Calculated properties

At the PBEsol+D3 level, a (110)-oriented surface of chalcopyrite copper gallium selenide (thickness t = 7.9 Å) shows a computed energy band gap of 1.28 eV. As measured, bulk CuGaSe2 (chalcopyrite, I-42d) has a band gap of 1.67 eV (direct).

At the SG4 level, FrICl2 [R-3m, #166] shows a bulk modulus K of 9 GPa.

At the LDA+SOC level, a thin film exposing the (001) face of Au3In (slab thickness of about 10 Å) (remark: doubtful) shows an average DOS within approximately ±0.2 eV of the Fermi level of 0.382 states/eV per atom.

At the GGA-PBEsol level, a (11-20)-oriented surface of HfV3In2C2 [P3m1, #156] (thickness t = 6.1 Å) shows a work function Φ of 3.78 eV.

According to HSE06, TaMo6 [R-3, #148] has an average DOS within approximately ±0.4 eV of the Fermi level of 0.412 states/eV per atom.

According to SevenNet-l3i5 (machine-learned potential), Cu incorporated on the Sc sublattice (Cu_Sc) (site 2 of 3) in B-type scandia [C2/m, #12] (1 in every 12 substituted) has an energy of substitution of 8.00 eV.

According to HSE06, the (11-20) surface of BaSrO2 [P-6m2] (9.1 Å film) has a computed direct band gap of 1.750 eV.

According to vdW-DF2, I incorporated on the Te sublattice (I_Te) (site 2 of 4) in HfTiSe2Te2 [P3m1, #156] (1 in every 12 substituted) (remark: doubtful: it includes the strain energy of another functional's geometry) has an energy of substitution of -1.00 eV.

According to MS0, a neutral Fe-on-Sn antisite (Fe_Sn) in ZrRuFeSn [F-43m, #216] (32-site supercell) (remark: doubtful: the moment doesn't fit the electron count, so bands are partly filled on this k-mesh) has a net spin magnetization integrated over the cell of 4.125 Bohr magnetons and a maximum spin magnetic moment on a single atom of 3.380 Bohr magnetons.

According to HSE06, a neutral Rh-on-Ni antisite (Rh_Ni) in Rh2NiGa3 [P4/mmm, #123] (24-atom cell, μ_i = μ_i(pure element)) (remark: doubtful: it includes the strain energy of another functional's geometry) has a defect formation energy of -0.84 eV.

At the EAM (force field) level, TiPt5Au3 [Imm2, #44] shows a G_VRH of 33.91 GPa, an E_VRH of 96.47 GPa, a highest Γ-point phonon frequency of the simulation cell of 224.7 cm⁻¹, an E_mix (ref. TiPt8 and TiAu8, both I4/mmm) of 162.9 meV atom⁻¹, a ν (Hill average) of 0.422 and a longitudinal sound velocity v_l (polycrystalline) of 3.669 km/s.

At the rev-vdW-DF2 level, the (100) surface of PtCu2Al [I-4m2] (7.5 Å film) shows a work function Φ of 4.85 eV.

At the HSE06 level, BaPd2Ge [R-3m, #166] shows an average DOS within approximately ±0.2 eV of the Fermi level of 0.471 states/eV per atom and an average electron speed at the Fermi level of 7.091 10⁵ m/s.

According to r²SCAN, a (001)-oriented surface of ZnInGa [C2/m, #12] (thickness t = 6.0 Å) (remark: doubtful: it includes the strain energy of another functional's geometry) has a surface formation energy of 0.71 J m-2.

At the LDA level, strontium yttrium oxide [Cmcm, #63] (remark: doubtful) shows an orientationally averaged effective hole mass (harmonic average) of 1.374 m₀.

According to HSE06, a (001)-oriented surface of Zr3Cu4Al2 [C2/m, #12] (thickness t = 14.1 Å) has an average DOS within approximately ±0.2 eV of the Fermi level of 0.526 states/eV per atom.

At the PBEsol+DMFT level, a (11-20)-oriented surface of MgTi2C [R3m, #160] (thickness t = 6.1 Å) shows a highest long-lived on-site d-electron moment in the paramagnetic (PM) phase of 0.254 Bohr magnetons, a max. instantaneous d moment of 1.616 Bohr magnetons and a quasiparticle mass enhancement of 1.183.

According to r²SCAN, Cd incorporated on the Ag sublattice (Cd_Ag) in Zr3Ag [Pm-3n, #223] (1 in every 8 substituted) has an average DOS within approximately ±0.4 eV of the Fermi level of 1.062 states/eV per atom.

At the BEEF-vdW level, Zr6AgGa [Pm-3, #200] shows a V/N of 21.2 Å³/atom.

According to BEEF-vdW, the (110) surface of Zr5TaZn4 [P4/mmm] (9.4 Å film) (remark: doubtful: it includes the strain energy of another functional's geometry) has a surface formation energy of 1.74 J m-2.

According to PET-MAD-S 1.6 (machine-learned potential), a neutral C vacancy in Hf4AuC2S [P-6m2] (32-atom cell, from the pure elements) has a defect formation energy of 3.07 eV.

According to GGA-PBEsol, Sb substituting for Si (9-fold site) in La5Si3O [Fmmm] (1 in 12) has an average DOS within approximately ±0.4 eV of the Fermi level of 0.817 states/eV per atom.

According to LDA, a sheet of In3SeF7 (remark: doubtful) has an E_vac − E_CBM of 4.86 eV.

According to GGA-PBEsol, Ti3Co5 [Pbam, #55] has an average DOS within approximately ±0.4 eV of the Fermi level of 0.825 states/eV per atom, a spin polarization P close to the Fermi level of -7.29 % and a maximum spin magnetic moment on a single atom of 0.188 Bohr magnetons.